DFT results

FeMo2S4 [C2/c], (10-1) surface, ending in 2 S over S, from the bulk band edges by DFT-HSE06 => EA 4.00 eV
UPd2Ge2(101) slab [I4/mmm], outermost layer U, subsurface Pd by DFT-r2SCAN => vacuum work function 2.66 eV
YAg2In [Fm-3m], (100) surface, ending in YIn over 2 Ag by DFT-r2SCAN => vacuum work function 3.54 eV
Hf3P2 [Pnma] by DFT-r2SCAN => minimum hafnium–phosphorus bond distance d_min 2.59 Å